DFT results

crystal  system  theory  lowest Hirshfeld spin population on one Cl atom  highest Hirshfeld spin population on one Cl atom
gaseous Nb(CF3)Cl4⁻  doublet, anion of: tetrachloro(trifluoromethyl)niobium  ωB97X-D3(BJ)  0.00  0.06